Relaxed structures from a DFT study of gaseous NbCl4(OSiMe3); name: tetrachloro(trimethylsiloxo)niobium

They can include metastable forms and fragments. An ion may have rearranged or come apart. Learned potentials proposed many of the starting structures.

The neutral form of NbCl4(OSiMe3) (3 C, 4 Cl, 9 H, 1 Nb, 1 O and 1 Si atoms, singlet), relaxed in ωB97X-D3(BJ):
19
pbc="F F F"
Nb 2.304 1.313 -0.089
Cl 2.064 3.59 0.004
Cl 3.988 -0.058 -0.824
Cl 1.586 1.433 -2.315
Cl 3.36 1.396 1.972
C -1.757 0.918 -0.552
Si -0.632 -0.375 0.15
C -0.225 -1.729 -1.049
C -1.19 -1.006 1.802
O 0.854 0.423 0.46
H -1.344 1.331 -1.485
H -1.901 1.745 0.16
H -2.746 0.484 -0.776
H 0.514 -2.425 -0.622
H -1.13 -2.305 -1.3
H 0.188 -1.313 -1.981
H -2.148 -1.542 1.703
H -0.452 -1.702 2.23
H -1.334 -0.177 2.512

The cation of NbCl4(OSiMe3) (3 C, 4 Cl, 9 H, 1 Nb, 1 O and 1 Si atoms, charge +1, doublet), relaxed in ωB97X-D3(BJ):
19
pbc="F F F"
Nb 2.375 1.188 -0.03
Cl 2.162 3.477 0.733
Cl 3.622 -0.122 -1.337
Cl 2.462 2.936 -1.708
Cl 3.108 0.608 1.999
C -2.032 0.703 -0.696
Si -0.747 -0.42 0.001
C -0.346 -1.901 -1.022
C -0.865 -0.729 1.816
O 0.752 0.557 -0.124
H -1.822 0.957 -1.747
H -2.117 1.634 -0.115
H -3.012 0.198 -0.664
H 0.52 -2.451 -0.622
H -1.206 -2.591 -1.019
H -0.142 -1.629 -2.069
H -1.756 -1.343 2.026
H 0.012 -1.28 2.193
H -0.966 0.209 2.384

The anion of NbCl4(OSiMe3) (3 C, 4 Cl, 9 H, 1 Nb, 1 O and 1 Si atoms, charge -1, doublet), relaxed in ωB97X-D3(BJ):
19
pbc="F F F"
Nb 2.154 1.371 -0.702
Cl 1.317 3.553 -0.976
Cl 4.187 0.64 -1.639
Cl 1.053 0.774 -2.794
Cl 3.367 2.12 1.244
C -1.65 0.886 -0.237
Si -0.444 -0.427 0.303
C -0.527 -1.933 -0.792
C -0.764 -0.907 2.083
O 1.098 0.187 0.25
H -1.441 1.185 -1.276
H -1.557 1.782 0.398
H -2.687 0.517 -0.172
H 0.193 -2.697 -0.455
H -1.537 -2.377 -0.776
H -0.276 -1.655 -1.827
H -1.774 -1.334 2.201
H -0.03 -1.656 2.423
H -0.681 -0.028 2.742

The neutral form of NbCl3(OSiMe3) (3 C, 3 Cl, 9 H, 1 Nb, 1 O and 1 Si atoms, doublet), relaxed in ωB97X-D3(BJ):
18
pbc="F F F"
Nb 2.753 -0.088 0.191
Cl 2.994 1.637 1.686
Cl 4.69 -0.314 -1.007
Cl 2.462 -1.963 1.485
C -1.333 1.351 -1.327
Si -0.527 0.066 -0.255
C -0.699 0.453 1.555
C -1.092 -1.658 -0.654
O 1.128 0.112 -0.628
H -2.421 1.375 -1.15
H -1.166 1.137 -2.394
H -0.932 2.353 -1.109
H -0.177 -0.295 2.172
H -1.762 0.452 1.848
H -0.281 1.444 1.792
H -0.529 -2.396 -0.062
H -0.947 -1.887 -1.721
H -2.162 -1.779 -0.421

The cation of NbCl3(OSiMe3) (3 C, 3 Cl, 9 H, 1 Nb, 1 O and 1 Si atoms, charge +1, singlet), relaxed in ωB97X-D3(BJ):
18
pbc="F F F"
Nb 1.053 2.452 -1.05
Cl -0.198 3.099 -2.761
Cl 3.122 2.02 -1.717
Cl 1.055 3.992 0.542
C 0.275 -1.79 -1.027
Si -0.257 -0.569 0.251
C -2.076 -0.277 0.344
C 0.597 -0.719 1.879
O 0.371 0.977 -0.391
H -0.053 -2.799 -0.726
H 1.371 -1.817 -1.134
H -0.174 -1.575 -2.009
H -2.57 -1.185 0.726
H -2.322 0.548 1.03
H -2.506 -0.058 -0.646
H 1.691 -0.765 1.763
H 0.277 -1.651 2.374
H 0.344 0.116 2.55

The anion of NbCl3(OSiMe3) (3 C, 3 Cl, 9 H, 1 Nb, 1 O and 1 Si atoms, charge -1, triplet), relaxed in ωB97X-D3(BJ):
18
pbc="F F F"
Nb 2.499 -1.158 0.528
Cl 2.911 0.924 1.648
Cl 4.359 -1.486 -0.941
Cl 2.359 -2.82 2.243
C -0.023 1.729 -0.914
Si -0.461 0.018 -0.289
C -0.984 0.135 1.506
C -1.888 -0.661 -1.304
O 0.814 -0.989 -0.447
H -0.874 2.425 -0.816
H 0.275 1.694 -1.975
H 0.824 2.13 -0.334
H -1.231 -0.861 1.907
H -1.866 0.787 1.628
H -0.162 0.55 2.112
H -2.174 -1.664 -0.948
H -1.604 -0.747 -2.366
H -2.774 -0.006 -1.237
